Calculated properties

crystal, space group, system, theory, remark, result
monoclinic HfO2, P21/c, "In on Hf's site next to Lu on Hf's site, net spin 1 μB at charge -1 and 0 μB at charge -2, in a metastable form at charge -1", DD-r²SCAN + one-dimensional multiphonon theory with HSE06 coupling, "one charge is never the lowest (negative U); the pair isn't bound at some charges; the host also self-traps holes; from an extrapolated curve; near or past the s-wave limit, so it only shows fast capture; such values missed their lab check badly, and real capture can be far faster", "direct nonradiative multiphonon hole capture cross section at T = 300 K, initial charge state -2 6e-12 cm²"
wurtzite GaN, P63mc, "O on N's site next to a vacancy of N, net spin 0 μB at charge +2 and 1 μB at charge +1, in a metastable form at charge +2", HSE06 + one-dimensional multiphonon theory, "the pair isn't bound at some charges; from an extrapolated curve; such values missed their lab check badly, and real capture can be far faster", "electron capture cross section by direct multiphonon emission at 300 K for the defect in charge state +2 6.8e-14 cm²; electron capture cross section by direct multiphonon emission at 150 K for the defect in charge state +2 1.5e-13 cm²; electron capture cross section by direct multiphonon emission at 450 K for the defect in charge state +2 4.1e-14 cm²; Cn (300 K, direct multiphonon capture, defect charge q = +2 before capture) 1.8e-06 cm³/s; activation energy of the electron capture cross-section near 300 K, charge state +2 -0.03 eV"
monoclinic ZrO2, P21/c, "interstitial C, net spin 0 μB at charge +4 and 1 μB at charge +3, in a metastable form at charge +3", r²SCAN + one-dimensional multiphonon theory with HSE06 coupling, "one charge is never the lowest (negative U); the host also self-traps holes; the repulsion is overstated; such values missed their lab check badly, and real capture can be far faster", "direct nonradiative multiphonon hole capture cross section at T = 300 K, initial charge state +3 5.6e-22 cm²"
beta-Ga2O3, C2/m, "N on O's site next to a vacancy of O, on the O site with 4 Ga neighbours at a mean 2.01 Å and the O site with 3 Ga neighbours at a mean 1.87 Å, net spin 1 μB at charge +2 and 0 μB at charge +1, in a metastable form at charge +1", DD-r²SCAN + one-dimensional multiphonon theory with HSE06 coupling, "other routes probably dominate; such values missed their lab check badly, and real capture can be far faster", electron capture cross section by direct multiphonon emission at 300 K for the defect in charge state +2 3.1e-18 cm²
bixbyite diindium trioxide, No. 206, "vacancy-tin pair (V_{In}–Sn_{In}), In sites: CN = 6 to O, d_avg = 2.18 Å, and CN = 6 to O, d_avg = 2.19 Å, M = 2 μB (q = +2), 1 μB (q = +1)", DD-r²SCAN + one-dimensional multiphonon theory with HSE06 coupling, "other routes probably dominate; depends on where the coupling is taken; such values missed their lab check badly, and real capture can be far faster", electron capture cross section by direct multiphonon emission at 300 K for the defect in charge state +2 2.1e-17 cm²
hexagonal lanthanum sesquioxide, No. 164, "substitutional carbon impurity at the oxygen site (C_{O}), net magnetization 0 μB (q = +6), 1 μB (q = +5), metastable geometry for q = +5", HISS + one-dimensional multiphonon theory with HSE06 coupling, "it has rearranged away from the named sites; one charge is never the lowest (negative U); an unsure charge correction; one vibration describes it poorly; from an extrapolated curve; other routes probably dominate; such values missed their lab check badly, and real capture can be far faster", electron capture cross section by direct multiphonon emission at 300 K for the defect in charge state +6 8.7e-18 cm²
alpha-aluminum(III) oxide, -, "vacancy-germanium pair (V_{O}–Ge_{Al}), total spin moment of 1 μB in the +2 charge state and 0 μB in the +1 charge state", HISS + one-dimensional multiphonon theory with HSE06 coupling, "one charge is never the lowest (negative U); depends on where the coupling is taken; such values missed their lab check badly, and real capture can be far faster", "direct nonradiative multiphonon hole capture cross section at T = 300 K, initial charge state +1 1.3e-19 cm²"
diamond cubic Si, Fd-3m, "Zn on Si's site next to interstitial F, net spin 1 μB at charge 0 and 0 μB at charge -1", HISS + one-dimensional multiphonon theory with HSE06 coupling, "from an extrapolated curve; other routes probably dominate; such values missed their lab check badly, and real capture can be far faster", "electron capture cross section by direct multiphonon emission at 300 K for the defect in charge state 0 6.4e-19 cm²; direct nonradiative multiphonon hole capture cross section at T = 300 K, initial charge state -1 1.6e-16 cm²"
4H-carborundum, -, "oxygen-nitrogen pair (O_{C}–N_{C}), hexagonal and quasi-cubic C sites, net spin 0 μB at charge +1 and 1 μB at charge 0, metastable configuration at charge +1", HISS + one-dimensional multiphonon theory with HSE06 coupling, "one charge is never the lowest (negative U); one vibration describes it poorly; from an extrapolated curve; other routes probably dominate; such values missed their lab check badly, and real capture can be far faster", electron capture cross section by direct multiphonon emission at 300 K for the defect in charge state +1 3.9e-15 cm²
ordered Hf0.5Zr0.5O2, No. 7, "hydrogen-fluorine pair (H_{i}–F_{O}), 1Hf+2Zr-coordinated O site (mean 2.11 Å), net spin polarization 1 μB in the +1 charge state and 0 μB in the 0 charge state, 0 state taken in its metastable configuration", r²SCAN + one-dimensional multiphonon theory with HSE06 coupling, "one charge is never the lowest (negative U); from an extrapolated curve; other routes probably dominate; such values missed their lab check badly, and real capture can be far faster", electron capture cross section by direct multiphonon emission at 300 K for the defect in charge state +1 2.6e-17 cm²
InGaZnO4 (indium gallium zinc oxide), No. 10, "fluorine-fluorine pair (F_{i}–F_{O}), with an ordered cation distribution, O site with local environment 2 Ga + 2 Zn, mean neighbour distance 1.99 Å, net spin moment 2 μB when the charge is +2 and 1 μB when it is +1, in a metastable geometry when it is +1", HSE06 + one-dimensional multiphonon theory, "from an extrapolated curve; other routes probably dominate; such values missed their lab check badly, and real capture can be far faster", "electron capture cross section by direct multiphonon emission at 300 K for the defect in charge state +2 4.9e-22 cm²; electron capture cross section by direct multiphonon emission at 150 K for the defect in charge state +2 1.4e-23 cm²; electron capture cross section by direct multiphonon emission at 450 K for the defect in charge state +2 9.1e-21 cm²; Cn (300 K, direct multiphonon capture, defect charge q = +2 before capture) 1.1e-14 cm³/s; activation energy of the electron capture cross-section near 300 K, charge state +2 0.18 eV"
rutile (titanium(IV) oxide), -, "substitutional copper impurity at the titanium site (Cu_{Ti}), net magnetization 5 μB (q = +2), 4 μB (q = +1), metastable geometry for q = +1", DD-r²SCAN + one-dimensional multiphonon theory with HSE06 coupling, "the same atoms are lower as another defect; depends on the cell's size; the host also self-traps holes; from an extrapolated curve; such values missed their lab check badly, and real capture can be far faster", "direct nonradiative multiphonon hole capture cross section at T = 300 K, initial charge state +1 1.3e-15 cm²"